Formula & Space group & System & Theory & Remark & Result \\
\hline
overlayer of OH on Si-terminated TiSi(210) (b < c < a setting) & - & simulation cell of 0.97 nm² in the surface plane & rev-vdW-DF2 & the surface itself rearranges & WF at 16.4 per nm² 2.95 eV; average net Bader charge on each adsorbate at 16.4 nm^-2 -0.79 e \\
orthorhombic NiSi & Pnma & freestanding 0.67 nm (010) film, 4 layers of atoms, upper face decorated with ordered nitrogen adatoms at an areal density of 3.5 nm⁻² & RPBE on rescaled r²SCAN geometries & this method missed its lab check on elements' work functions & mean work function φ (upper and lower surfaces) 4.62 eV \\
CH$_{3}$C* on Mo(321) & - & simulation cell of 1.11 nm² in the surface plane & rev-vdW-DF2 & - & WF at 5.4 per nm² 3.61 eV; average net Bader charge on each adsorbate at 5.4 nm^-2 -0.97 e; WF at 7.2 per nm² 3.48 eV; average net Bader charge on each adsorbate at 7.2 nm^-2 -0.94 e; WF at 9.0 per nm² 3.36 eV; average net Bader charge on each adsorbate at 9.0 nm^-2 -0.91 e \\
adlayer of EtCp on Ru(10$\bar{1}$5) & - & simulation cell of 1.35 nm² in the surface plane & rev-vdW-DF2 & - & WF at 3.0 per nm² 3.59 eV; average net Bader charge on each adsorbate at 3.0 nm^-2 -0.37 e \\
an adlayer of TiCp on Si-terminated C49-TiSi2(021) (axes a < c < b) & - & 1.9 nm² cell & rev-vdW-DF2 & - & WF at 3.7 per nm² 3.70 eV; average net Bader charge on each adsorbate at 3.7 nm^-2 0.62 e; WF at 4.2 per nm² 3.54 eV; average net Bader charge on each adsorbate at 4.2 nm^-2 0.59 e \\
I adsorbed on clean Al(110), coverage 8.9 nm⁻² & - & lateral cell area of 0.90 nm² & r²SCAN+rVV10 & a rebuilt layer, which a real surface needn't reach; this method missed its lab check on level shifts & E$_{vac}$ − E$_{F}$ 5.36 eV; work function shift with respect to the unmodified surface 1.18 eV \\
CH$_{3}$O* on Cu(111) & - & simulation cell of 0.9 nm² in the surface plane & rev-vdW-DF2 & - & WF at 8.9 per nm² 3.82 eV; average net Bader charge on each adsorbate at 8.9 nm^-2 -0.58 e; WF at 10.0 per nm² 4.00 eV; average net Bader charge on each adsorbate at 10.0 nm^-2 -0.57 e \\
bare (110) face of tungsten & - & full inhibitor layer of 1-octanethiol (bound by OctSH → C8H17S* + ½ H2), in-plane cell area 1.48 nm², areal density of 6.1 molecules/nm² & r²SCAN+rVV10 & - & work function φ 2.93 eV \\
cubic IrAl & Pm$\bar{3}$m & isolated [111] nanowire with a diameter of 1.56 nm, made, 74 atoms per unit cell, composition Al$_{37}$Ir$_{37}$ & RPBE on rescaled r²SCAN geometries & this method missed its lab check on elements' work functions & electron work function 4.85 eV \\
pseudomorphic Nb overlayer on Au(111) & - & 3-ML overlayer & r²SCAN+rVV10 & - & work function, φ 4.77 eV; shortest bond from the contact layer to a substrate Au atom 2.86 Å; Bader atomic charge averaged over the first layer 0.38 e; abs(m$_{s}$) per atom in the topmost layer, Hirshfeld partitioning 0.00 μ_B; d-band center of the topmost atomic layer (E$_{F}$ = 0) 0.90 eV \\
an adlayer of NO on Ni(111) & - & 0.85 nm² cell & rev-vdW-DF2 & - & WF at 9.4 per nm² 6.40 eV; average net Bader charge on each adsorbate at 9.4 nm^-2 -0.47 e; WF at 11.8 per nm² 6.45 eV; average net Bader charge on each adsorbate at 11.8 nm^-2 -0.45 e; WF at 13.0 per nm² 6.46 eV; average net Bader charge on each adsorbate at 13.0 nm^-2 -0.44 e \\
SiCl-covered Si-terminated PtSi(011) (cell axes b < a < c) & - & simulation cell of 1.58 nm² in the surface plane & rev-vdW-DF2 & the surface itself rearranges; at best metastable in rev-vdW-DF2 & WF at 10.1 per nm² 5.37 eV; average net Bader charge on each adsorbate at 10.1 nm^-2 0.23 e \\